Calculations on I-covered InP(110) at a coverage of 12.2 I atoms/nm², starting from the clean surface (surface area of 1.47 nm² per cell) with r2SCAN+rVV10 (remark: a lower structure may exist; a rebuilt layer, which a real surface needn't reach; from a provisional projection) yield a pre-modification ⟨ICOHP(In–P)⟩ over unbroken backbonds of outward-displaced surface In coordinated by 3 added I of -5.07 eV and an ICOHP on the modified surface averaged over the intact backbonds to P neighbors of a raised surface In bearing 3 added I of -3.64 eV.